Computed values

r2SCAN+rVV10 gives B1 NdTe (100)/B1 NdSb (100) a work of separation W_sep of 1.42 J/m², a shortest distance across the interface of 3.13 Å and a contact potential of -0.920 eV.
r2SCAN+rVV10 predicts that orthorhombic SrHfO3 (001)/tetragonal SnO2 (100) has a work of separation W_sep of 2.33 J/m², a shortest distance across the interface of 1.99 Å and an interfacial dipole of -1.46 eV.